{"compound": "SrCu2P4", "space_group": "Fddd", "method": "DFT (r2SCAN)", "mean interband ε2 from 800 to 2500 nm": 6.0}
{"compound": "La2MgNi3As4", "space_group": "P-4m2", "method": "DFT (r2SCAN)", "mean interband ε2 from 800 to 2500 nm": 22}